First-principles data

formula	symmetry	functional	result
AgSe6Sn3	R3	r2SCAN+rVV10	mean atoms-in-molecules (AIM) charge on Ag 0.33 e; mean atoms-in-molecules (AIM) charge on Sn 1.27 e; mean atoms-in-molecules (AIM) charge on Se -0.69 e
AsBa6Bi2N	P21/c	r2SCAN+rVV10	nearest-neighbour bond length d(Ba–N) 2.79 Å; nearest-neighbour bond length d(Ba–As) 3.17 Å; nearest-neighbour bond length d(Ba–Bi) 3.54 Å
CoPdPt	Cmcm	r2SCAN	μ_Co 2.25 μB; μ_Pd 0.27 μB; μ_Pt 0.44 μB
P4Sc2TiZr	P2/m	r2SCAN	average imaginary part of the interband relative permittivity (800–2500 nm) 12
Cs2Mg(SCN)4·2H2O	C2/c	r2SCAN+rVV10	N 2p orbital occupancy per atom 3.8; centre of gravity of the occupied N 2p states with respect to the top of the valence band -3.38 eV; H 1s orbital occupancy per atom 0.4; centre of gravity of the occupied H 1s states with respect to the top of the valence band -8.31 eV; S 3p orbital occupancy per atom 4.3; centre of gravity of the occupied S 3p states with respect to the top of the valence band -1.82 eV
Pt6RhRu2	C2/m	r2SCAN	4d-projected local density of states at the Fermi level per eV per ruthenium atom 1.49; 4d-projected local density of states at the Fermi level per eV per rhodium atom 1.53; 5d-projected local density of states at the Fermi level per eV per platinum atom 1.16
YbCu3Fe4O12	Im-3	HSE06	calculated E_gap 2.04 eV
IrPd	Pmmn	r2SCAN	mean atomic volume 14.5 A^3/atom